Calculated properties

compound & case & theory & remark & E(adsorbed products) − E(separated reactants) [eV] \\
\hline
amorphous HfO2 film surface with an areal OH density of 6.7/nm² & reaction [C6H5O3P]H* + Hf(NMe2)4 → [C6H5O3P]Hf(NMe2)3* + HNMe2 (Hf(NMe2)4 = tetrakis(dimethylamido)hafnium) at a full inhibitor layer of phenylphosphonic acid (bound by PhPO3H2 + OH* → PC6H5O3* + H* + H2O; 3.3 per nm²), 1.19 nm² surface unit cell & rev-vdW-DF2//r2SCAN+rVV10 & not checked against measurements; one patch of a glass that a learned potential made & -0.36 \\
bare TiN(100) surface & reaction Cu(dmap)2 → Cu(dmap)* + dmap* (Cu(dmap)2 = bis(1-dimethylamino-2-propoxo)copper), 1.78 nm² surface unit cell & r2SCAN+rVV10 & not checked against measurements; a structure isn't fully relaxed & -4.11 \\
methylated amorphous SiO2 (a model of SiOCH), with 2.8 Si-CH3 and 1.4 OH per nm² & reaction Si(NCO)4 → SiC4N4O4(CH3)* (in which the surface's Si-C bond parts, with what it took from the surface in brackets), 1.45 nm² cell & HSE06-D3(BJ)//r2SCAN+rVV10 & not checked against measurements; one patch of a glass that a learned potential made; the slab may have a lower form & -1.28 \\